Simulation summary

Cd1 Cl8 Pb1 Sn2, 2D sheet by DFT-PBE => alloy formation energy referenced to the corresponding PbSnCl$_4$ and CdSnCl$_4$ sheets 1.527 meV per atom